Computed values

Substitutional lanthanum on the aluminum site adjacent to substitutional lanthanum on the aluminum site in α-aluminum oxide in R-3c, no. 167 (charge +1, spin 1/2, about C1 symmetry, nucleus: O with 3 Al at 1.87 to 1.97 Å and 1 La at 2.64 Å, with the most spin) was studied in DFT-HSE06, where its oxygen-17 hyperfine interaction tensor eigenvalue closest to zero equals 23.3 MHz, its oxygen-17 hyperfine interaction tensor eigenvalue with the middle absolute value equals 23.5 MHz, its largest-magnitude principal value of the ¹⁷O hyperfine tensor equals -219 MHz and its A_iso^core(¹⁷O) equals 68.2 MHz.

Substitutional sulfur on the oxygen site adjacent to substitutional indium on the hafnium site in baddeleyite-type hafnia (charge 0, spin 1/2, on the O site with 3 Hf at a mean 2.08 Å, about C1 symmetry, nucleus: O with 4 Hf at 2.15 to 2.24 Å, 2.85 Å from the atom with the most spin) was studied in DFT-HSE06 (remark: this charge is never the stable one), where its oxygen-17 hyperfine interaction tensor eigenvalue closest to zero equals -6.53 MHz, its oxygen-17 hyperfine interaction tensor eigenvalue with the middle absolute value equals -6.57 MHz, its largest-magnitude principal value of the ¹⁷O hyperfine tensor equals -24.1 MHz and its A_iso^core(¹⁷O) equals 4.72 MHz.